First-principles data

| Compound | System | Functional | Remark | Isotropic hyperfine interaction with the ²⁹Si nucleus [MHz] | Silicon-29 dipolar hyperfine coupling constant (A∥ − A$_{iso}$)/2 [MHz] |
|---|---|---|---|---|---|
| Si-I | boron–vacancy pair (V$_{Si}$–B$_{Si}$), charge -1, spin 1, about C3v symmetry, nucleus: Si with 4 Si at 2.36 to 2.37 Å, 3.99 Å from the atom with the most spin, mean of 6 alike | PBEsol on HSE06 geometries | the isotropic part lacks core polarization | -11.3 | -1.79 |